{"formula": "theta-Al2O3", "sg": "C2/m", "case": "N on O's site next to a vacancy of Al, charge +1, spin 1/2, on the Al site with 4 O at a mean 1.77 Å and the O site with 3 Al at a mean 1.83 Å, about C1 symmetry, nucleus: O with 3 Al at 1.76 to 1.89 Å, 2.48 Å from the atom with the most spin", "xc": "HSE06", "¹⁷O HFC principal value A_ii (lowest in magnitude) [MHz]": -2.91, "¹⁷O principal hyperfine coupling constant (middle by magnitude) [MHz]": -3.02, "¹⁷O principal hyperfine coupling constant (largest in magnitude) [MHz]": -8.95, "core-polarization contribution to the ¹⁷O isotropic hyperfine coupling constant [MHz]": 1.22}